First-principles data

| compound | symmetry | method | V/N [A^3/atom] |
|---|---|---|---|
| trigonal Li3ErSb2 | P-3m1 | r2SCAN | 21 |
| monoclinic Ti4VFe | C2/m | r2SCAN | 15 |
| Sr2GaSnN | P21/m | r²SCAN+rVV10 | 25 |
| orthorhombic Sc3Mg2Pd | Cmmm | r2SCAN | 21 |
| trigonal K3U2NpO9 | P-3m1 | r2SCAN | 16 |
| LaY2ScP4 | P2/m | r2SCAN | 23 |
| triclinic Zr6RuN | P-1 | r2SCAN | 19 |
| tetragonal Zn2Al | I4/mmm | r2SCAN | 15 |